## In4B2P3As3 (P3m1)
DFT-PBEsol results
formation energy: 0.13 eV per atom

## RhCuAl4 (C2/m)
DFT (LDA) results
formation energy: -0.41 eV per atom

## TiNi6Pb (P4/mmm)
BLYP results
formation energy: -0.15 eV per atom

## SnHfSSe3 (Pm)
rVV10 results
formation energy: -0.83 eV per atom

## CrAg2 (Cmcm)
SOGGA results
remark: not the ground state; doubtful: it includes the strain energy of another functional's geometry
formation energy: 0.49 eV per atom

## Hg2TlAlCl4 (Cm)
DFT-PBEsol results
formation energy: -1.00 eV per atom

## Mg2MoInO6 (R3)
MS1 results
formation energy: -2.20 eV per atom

## SrPbMgH6 (P3m1)
DFT (LDA) results
formation energy: -0.22 eV per atom

## LaB6 (Pm-3m)
RPA@r²SCAN results
formation energy: -0.55 eV per atom
experimental value: formation enthalpy = -400 kJ/mol (cubic hexaboride)

## Au4Ge (I-42m)
DFT-HSE06 results
remark: doubtful: it includes the strain energy of another functional's geometry
formation energy: 0.07 eV per atom

## NbRu5CoAl5 (I-4m2)
DFT-PBEsol results
formation energy: -0.63 eV per atom

## Sc4ZrHg (P4/mmm)
MS1 results
remark: doubtful: it includes the strain energy of another functional's geometry
formation energy: -0.18 eV per atom

## NiCu15 (P-6m2)
DFT-r2SCAN results
formation energy: 0.02 eV per atom

## Ag2Au5 (R-3m)
OFR2 results
remark: doubtful: it includes the strain energy of another functional's geometry
formation energy: -0.03 eV per atom

## Ca2HfBiO6 (R3)
rMS-RPBEl results
formation energy: -2.40 eV per atom

## CuGaTe2 (I4/mcm)
DFT-r2SCAN results
formation energy: 0.13 eV per atom
experimental value: CuGaTe2 (I-42d): formation enthalpy = -168.2 kJ/mol